crystal & symmetry & functional & calculated smallest valence-to-conduction band gap at the same k-point [eV] & experimental value \\
\hline
Ge$_4$S$_2$SeTe & Pm, No. 6 & HSE06@PBE & 1.195 & - \\
rock salt CdS & - & PBE & 1.536 & CdS (wurtzite, P63mc): band gap = 2.45 eV \\